## solute F atom at the [001] symmetric tilt CSL boundary Σ17(410) in fcc Cu, most open Cu substitutional site, solute coverage 1/0.79 nm⁻²
r2SCAN meta-GGA results
remark: this method missed its lab check
impurity segregation energy with respect to the substitutional position in bulk Cu (negative = attractive): -0.57 eV